{"compound": "single magnesium atom on the (100) face of silver", "method": "transition-state theory on PBEsol with r2SCAN+rVV10's prefactor", "remark": "the same calculation in r2SCAN+rVV10 missed its lab check on barriers; the prefactor is assumed, and may be tenfold off", "surface exchange rate per path for the adatom at 25 °C [s⁻¹]": 82, "surface exchange rate per path for the adatom at 100 °C [s⁻¹]": 12000, "surface exchange rate per path for the adatom at 250 °C [s⁻¹]": 3.6e+06, "surface exchange rate per path for the adatom at 400 °C [s⁻¹]": 8.4e+07}
{"compound": "MoOCl4* → MoCl4* + O* on Cl-precovered, Si-terminated tetragonal MoSi2(112) (6.5 Cl/nm²)", "system": "lateral cell area: 1.24 nm²", "method": "RPBE//rev-vdW-DF2", "remark": "the surface itself rearranges; the layer rearranges into a higher form than its reference, and a lower one may exist; may include a further rebuilding of the surface; the barrier may be far too high, as the top wasn't joined to the reactant; any barrier to entering the layer is left out; no saddle, as the path falls straight to the products", "E_max of the proposed path vs. gas-phase reactant [eV]": 2.23}
{"compound": "bare (100) face of Si with tilted dimers in p(2×2) periodicity", "system": "one impact of a neutral 25 eV Br atom, incident perpendicular to a 0 K slab, targeted 0.1 Å from the uppermost Si atom, undeflected path passing 0.10 Å from a top Si atom and 1.82 Å from one 1.4 Å below the top", "method": "r2SCAN molecular dynamics", "remark": "one trajectory, not a mean", "kinetic energy of the atoms remaining in or on the target in the last MD frame (395 fs) [eV]": 7.13, "increase in potential energy at the end of the 395 fs run [eV]": 10.36, "energy dissipated by the damping representing the surrounding solid by the end of the 395 fs run [eV]": 7.32}
{"compound": "amorphous TiO2 network", "system": "reaction Ti-O + CH3OH → Ti-OCH3 + H-O of one molecule with one Ti-O bond, pre-reaction complex at one 1.84 Å bond chosen for a low-energy transition state, attacked Ti bonded to 6 O, leaving O bonded to 2 Ti, Ti–O–Ti angle 101°", "method": "r2SCAN+rVV10", "remark": "a learned potential made the glass; other bonds change too", "Ti–O distance (attacked atom to leaving atom) [Å]": 1.98, "interatomic distance from the attacked Ti center to the O of the reacting molecule [Å]": 2.11, "distance of the transferred hydrogen atom from the molecule's oxygen atom [Å]": 0.98, "distance between the leaving-group oxygen and the transferring hydrogen [Å]": 2.40}
{"compound": "polar orthorhombic (Pca21) ZrO2", "system": "(011) film at -1% biaxial strain, lowest unconstrained path found for polarization reversal in 32 formula units", "method": "r2SCAN+rVV10", "transition-state cell volume normalised by the number of cation sites [Å3]": 33.92, "calculated band gap (at the transition state) [eV]": 4.49}
{"compound": "α-cristobalite SiO2(101) with a single-silanol surface concentration of 4.9 × 10¹⁴ cm⁻²", "system": "reaction O-SiH(NMe2)2* + tBuOH → O-SiH(NMe2)(OtBu)* + HNMe2 (co-reactant's ligand exchange; following O-H* + SiH(NMe2)3 → O-SiH(NMe2)2* + HNMe2; the grafted Si is bonded to one O of the surface), lateral cell size 1.63 nm²", "method": "r2SCAN+rVV10", "ΔE_ZPE for the forward barrier from the adsorbed state [eV]": 0.05, "ZPE correction to the TS energy (relative to separated reactants) [eV]": 0.04, "ZPE correction to E_ads (before reaction) [eV]": -0.01, "zero-point energy correction to the reaction energy (separated reactants to separated products) [eV]": -0.05}
{"compound": "SiO2 on 4H-SiC(11-20)", "system": "C atom (bonded to 4 Si at 1.85 to 2.15 Å; 3.0 Å from the defect's centre; 3.8 Å into the 4H-SiC from the interface) at a C vacancy (charge -2; 6.9 Å into the 4H-SiC from the interface) in a stack", "method": "PBEsol ΔSCF on HSE06 geometries", "remark": "atoms' shifts narrowly missed their lab check; one small model of the interface", "change in the same atom's C 1s binding energy on introducing the defect [eV]": -1.35, "C 1s binding-energy shift excluding final-state screening, vs. the same atom with no defect [eV]": -1.14, "contribution of final-state screening to the carbon 1s XPS shift compared with the same atom without the defect [eV]": -0.21}
{"compound": "bare β-Si3N4(0001)", "system": "C atom (bonded to H and 2 C) of intact adsorbed RuCp2, coverage 0.67 per nm²", "method": "r2SCAN on r2SCAN+rVV10 geometries", "remark": "the surface is metastable, as it has a lower form; partly dissociated, with a bond stretched by over 18%; less sure, as electrons probably drifted into a level that the hole pulls down", "C Bader charge (core-hole state, incl. hole charge) [e]": -1.20, "Bader electrons gained by the adsorbate upon core-hole creation (overestimates the charge transfer)": 0.43}
{"compound": "entrance complex for the SiH3N(CH2)(CH3) + HBr abstraction channel of the gas-phase Br + SiH3N(CH3)2 reaction", "system": "calculated as a doublet", "method": "PBE0-D3(BJ)//ωB97X-D3(BJ)", "remark": "not checked against measurements", "ΔH(298 K) relative to separated reactants [kJ mol⁻¹]": -66.6}
{"compound": "HfZrO4 (HZO)", "space_group": "Pc", "system": "pair made of the O vacancy and Si replacing Hf (V_O–Si_Hf), on the O sublattice with 2 Hf and 1 Zr neighbours, average bond length 2.11 Å, total magnetization 1 μB for q = +1 and 0 μB for q = 0, in a metastable structure at q = +1", "method": "r2SCAN meta-GGA", "remark": "it has rearranged away from the named sites; one charge is never the lowest (negative U); such barriers missed their lab check, and real ones can be far lower", "classical electron capture barrier at charge +1 from the configuration coordinate diagram [eV]": 0.24, "ΔE_b for e⁻ capture (Marcus), initial charge state +1 [eV]": 0.22}
{"compound": "wurtzite gallium nitride", "system": "Nb replacing Ga (Nb_Ga), charge 0, spin 1, about C3v symmetry, nucleus: N with 3 Ga at 1.93 to 1.94 Å and 1 Nb at 2.07 Å, 2.07 Å from the atom with the most spin, mean of 3 alike", "method": "HSE06 hybrid DFT", "smallest-magnitude principal value of the ¹⁴N hyperfine tensor [MHz]": -1.25, "principal component of A(¹⁴N) with the second-largest magnitude [MHz]": -2.89, "largest-magnitude principal value of the ¹⁴N hyperfine tensor [MHz]": -3.57, "core contribution to A_iso(¹⁴N) [MHz]": -0.06}
{"compound": "sapphire (alumina)", "system": "Zr replacing Al (Zr_Al), neutral charge state, 1 unpaired electron, defect concentration 1 × 10²⁰ cm⁻³", "method": "r2SCAN + T-matrix and Boltzmann transport", "remark": "this method missed its lab check; leaves out scattering by the defect's spin or reorientation", "average inverse relaxation time for phonon-defect scattering at 2 THz [ns⁻¹]": 2.1, "average inverse relaxation time for phonon-defect scattering at 3 THz [ns⁻¹]": 17, "average inverse relaxation time for phonon-defect scattering at 4 THz [ns⁻¹]": 210, "average inverse relaxation time for phonon-defect scattering at 6 THz [ns⁻¹]": 230, "average inverse relaxation time for phonon-defect scattering at 8 THz [ns⁻¹]": 150, "average inverse relaxation time for phonon-defect scattering at 12 THz [ns⁻¹]": 160}
{"compound": "zinc-blende SiGe", "space_group": "F-43m", "system": "P on Si's site next to a vacancy of Si, an ordered alloy, net spin 1 μB at charge 0 and 2 μB at charge -1", "method": "HSE06 hybrid DFT", "remark": "the spin is unsure; the same atoms are lower as another defect; such values missed their lab check", "emission linewidth at 0 K for electron capture by the 0 charge state [eV]": 0.09, "emission FWHM at 0 K for hole capture in charge state -1 [eV]": 0.05}
{"compound": "NH3* dissociation to NH2* + H* on PF3/Rh(111) with 3.0 PF3 species/nm²", "system": "lateral cell area: 1.01 nm²", "method": "r2SCAN+rVV10//rev-vdW-DF2", "remark": "the same calculation in rev-vdW-DF2 missed its lab check on clean surfaces' barriers; the slab's lower magnetic state isn't used", "forward activation barrier from the adsorbed reactant [eV]": 1.43, "reverse activation barrier from the separately adsorbed products [eV]": 1.30, "E_TS(covered) − E_TS(clean), both relative to the gas phase [eV]": -0.08}
{"compound": "gaseous AlH(nPr)", "system": "name: hydrido(propyl)aluminium", "method": "binary-encounter-Bethe (BEB) theory on Hartree-Fock orbitals with an ωB97M-V threshold", "remark": "this method missed its lab check", "maximum total electron ionization cross section σ_max [Å²]": 12.2}
{"compound": "amorphous In-Ga-Zn-O (In:Ga:Zn = 1:4:1)", "system": "metal atom (of those within 4 Å) whose 1s level changes most at interstitial H (charge +1)", "method": "LAK ΔSCF on r2SCAN geometries", "remark": "not checked against measurements; a learned potential made the glass; without the cell's charged background, about 0.2 eV higher per unit of positive charge; some sites include a lasting rearrangement of the glass", "mean shift in Ga 2p core-electron binding energy (ΔCEBE) across 24 sites where the atom is gallium, measured from that element's average in the defect-free film [eV]": 0.28, "Ga 2p CLS (min. of 24 Ga sites, site BE minus average Ga BE in the defect-free film) [eV]": -0.26, "Ga 2p binding energy minus its mean over Ga atoms in the defect-free film, highest of 24 sites where the atom in question is Ga [eV]": 0.67, "average Ga 2p chemical shift for gallium bonded to 4 O (15 sites, relative to the mean gallium binding energy in the defect-free film) [eV]": 0.32, "average Ga 2p chemical shift for gallium bonded to 5 O (9 sites, relative to the mean gallium binding energy in the defect-free film) [eV]": 0.21, "mean shift in Zn 2p core-electron binding energy (ΔCEBE) across 5 sites where the atom is zinc, measured from that element's average in the defect-free film [eV]": 0.39}
{"compound": "Nb6/MoS2 monolayer, freestanding, with 1 in 16 top S atoms vacant", "system": "lowest-energy structure found, unreacted with the surface", "method": "HSE06+D3(BJ)//r2SCAN+rVV10", "remark": "the same calculation in r2SCAN+rVV10 missed its lab check; rests on an intact structure that is metastable against reacting with the surface", "E_b/n relative to isolated gas-phase atoms (positive = bound) [eV]": 5.17}
{"compound": "Ti2CN", "space_group": "I41/amd", "system": "interstitial Be atom (Be_i), ordered phase of the alloy", "method": "optB86b-vdW on r2SCAN geometries", "remark": "not checked against measurements", "dissolution energy of Be, referenced to bulk Be [eV]": 3.22}
{"compound": "non-crystalline Ga-Zn oxide of metal composition Ga:Zn = 1:2", "system": "O atom (bonded to 1 Ga and 3 Zn; 3.34 Å from the defect) at an O vacancy holding one H (charge -1; as H on metal; the missing O was bonded to 3 Ga; nearest metals Ga at 1.5 Å, Ga at 1.9 Å, Ga at 2.0 Å, Zn at 2.5 Å and Zn at 3.4 Å)", "method": "LAK on r2SCAN geometries", "remark": "such values missed their lab check; a learned potential made the glass; it may ionize in a larger cell; metals trap two of the electrons, and in HSE06 such forms are almost never as stable as charge +1", "NQCC C_Q for ¹⁷O [MHz]": 2.88}
{"compound": "H interstitial in 1:1:2 (In:Ga:Zn) amorphous In-Ga-Zn oxide", "system": "number of atoms: 162, sample index: 4", "method": "HSE06 + transition-state theory with r2SCAN prefactors", "remark": "a learned potential made the glass; the activation energy is too high, to judge by measurements", "defect diffusivity at 100 °C in charge state +1, as log10(D in cm²/s)": -20.8, "defect diffusivity at 200 °C in charge state +1, as log10(D in cm²/s)": -16.7, "defect diffusivity at 300 °C in charge state +1, as log10(D in cm²/s)": -14.1, "defect diffusivity at 400 °C in charge state +1, as log10(D in cm²/s)": -12.2}
{"compound": "(CH3)2NNH2* → CH3N(CH2)NH2* + H* step on ruthenium(0001) carrying 1.9 preadsorbed 1,3-cyclohexadiene (chd) molecules per nm²", "system": "1.59 nm² cell, chd: 1,3-cyclohexadiene", "method": "harmonic transition-state theory on rev-vdW-DF2", "remark": "this method missed its lab check on clean surfaces' barriers; may be too fast, as any rise to the separated fragments isn't counted", "log10 of the rate constant of the forward reaction in s⁻¹ at 200 °C": 8.1, "log10 of the rate constant of the forward reaction in s⁻¹ at 300 °C": 8.9, "log10 of the rate constant of the forward reaction in s⁻¹ at 400 °C": 9.5}
{"compound": "a single Mg adatom at a close-packed step of Au(100)", "method": "transition-state theory on PBEsol with r2SCAN+rVV10's prefactor", "remark": "the same calculation in r2SCAN+rVV10 missed its lab check on barriers", "single-path hop rate of a step-attached adatom along the step foot at 25 °C [s⁻¹]": 190000, "single-path hop rate of a step-attached adatom along the step foot at 100 °C [s⁻¹]": 6e+06, "single-path hop rate of a step-attached adatom along the step foot at 250 °C [s⁻¹]": 3.1e+08, "single-path hop rate of a step-attached adatom along the step foot at 400 °C [s⁻¹]": 2.7e+09}
{"compound": "Cl on O's site in amorphous In2O3", "system": "at an O site originally bonded to In at 2.10 Å, In at 2.18 Å, In at 2.21 Å, In at 2.22 Å", "method": "HSE06 (relaxed in HSE06)", "remark": "a learned potential made the glass; not checked against measurements; one site in one model; includes a lasting rearrangement of the glass", "ΔE_rxn of O vacancy filling (½Cl2 reference, charge +2 → +1, E_F = E_C, negative when favored) [eV]": -0.98}
{"compound": "reaction HfF4(g) + 3 SiH3CH3(g) → HfSi(s) + 2 SiF2(g) + 3 H2(g) + 3 CH4(g)", "method": "RPBE//rev-vdW-DF2", "remark": "this method missed its lab check, putting depositions too far uphill", "ΔE_el for the reaction [eV]": 2.14, "reaction free energy at 200 °C with each gas at 1 bar [eV]": -0.04, "reaction free energy at 300 °C with each gas at 1 bar [eV]": -0.49, "reaction free energy at 400 °C with each gas at 1 bar [eV]": -0.93}